Simulation summary

1. ordered Ga0.5Al0.5N (P3m1, No. 156), (11-20) surface, film thickness 6.3 Å: PET-MAD-S 1.6 (machine-learned potential) γ_surf 2.16 J/m2
2. GeHfSi3Ti (C2, No. 5), (100) surface, film thickness 8.6 Å: DFT-r2SCAN γ_surf 1.64 J/m2
3. GaAlO3 (gallium aluminum oxide) (R-3, No. 148), (0001) surface, film thickness 13.3 Å: PET-OMAD-S+D3(BJ) (machine-learned potential) γ_surf 1.55 J/m2
4. FeSe2 (Pa-3), (001) surface, 11.4 Å film: DFT-r2SCAN (remark: doubtful: it includes the strain energy of another functional's geometry) γ_surf 0.95 J/m2
5. NbWMo (Fmm2), (010) surface, 11.4 Å film: DFT-PBEsol (remark: doubtful: it includes the strain energy of another functional's geometry) γ_surf 3.10 J/m2
6. In2Ga intermetallic (I4/mmm, No. 139), (001) surface, film thickness 18.9 Å: r2SCAN+D3(BJ) (remark: doubtful: it includes the strain energy of another functional's geometry) γ_surf 0.54 J/m2
7. TiVGe2 (Imm2), (100) surface, 6.4 Å film: DFT-PBEsol γ_surf 1.83 J/m2
8. CuGaS2 (copper gallium sulfide) (P3m1, No. 156), (11-20) surface, film thickness 3.7 Å: DFT-PBEsol γ_surf 0.30 J/m2
9. L11 CoPt (R-3m), (10-10) surface, 3.8 Å film: EAM (force field) γ_surf 2.71 J/m2
10. orthorhombic NiSiTi, (010) surface, film thickness 7.3 Å: DFT-PBEsol γ_surf 2.83 J/m2
11. ClHLi2 (R-3m, No. 166), (10-10) surface, film thickness 4.8 Å: DFT-r2SCAN γ_surf 0.35 J/m2
12. L10 PdAu (P4/mmm), (110) surface, 6.0 Å film: CHGNet 0.3.0 (machine-learned potential) γ_surf 0.78 J/m2
13. WZ InP, (11-20) surface, film thickness 4.1 Å: PBE+D4 (remark: doubtful: it includes the strain energy of another functional's geometry) γ_surf 0.65 J/m2; vs experiment: InP (F-43m): surface energy 0.86 J/m² ((110) face, fracture surface energy)
14. In2GaAl3N6 (indium gallium aluminum nitride) (P31m, No. 157), (10-10) surface, film thickness 14.8 Å: DFT-PBE γ_surf 1.47 J/m2
15. MoRu intermetallic (P-6m2, No. 187), (11-20) surface, film thickness 8.3 Å: PET-MAD-S 1.6 (machine-learned potential) γ_surf 2.84 J/m2
16. L10-ordered GaMn, (110) surface, film thickness 11.5 Å: CHGNet 0.3.0 (machine-learned potential) γ_surf 0.75 J/m2